Simulation summary

Task: estimate the r2SCAN result for the Zr3Ti2Ge3 (0001) surface (P63/mcm).
Answer: adsorption energy of F by r2SCAN -3.223 eV

Task: estimate the r2SCAN result for L11 PdPt (R-3m).
Answer: formation energy 0.0 eV/atom

Task: estimate the r2SCAN+rVV10 result for the (1 1 1) face of RbAlO2 (rubidium aluminate) (Fd-3m) (remark: from the mean of two faces 0.8 eV apart; the crystal distorts in a learned potential).
Answer: semilocal ionisation energy 4.81 eV and semilocal electron affinity 0.58 eV

Task: estimate the a learned potential, on slabs that it relaxed and DFT didn't result for trirutile-type LiV2F6.
Answer: mean surface energy of the equilibrium shape, from slabs that a learned potential relaxed and DFT didn't 0.75 J/m², share of the equilibrium shape on its main form of face, from slabs that a learned potential relaxed and DFT didn't 58 %, flatness of the equilibrium shape, from slabs that a learned potential relaxed and DFT didn't 1, elongation of the equilibrium shape, from slabs that a learned potential relaxed and DFT didn't 1.44 and sphericity of the equilibrium shape, from slabs that a learned potential relaxed and DFT didn't 0.88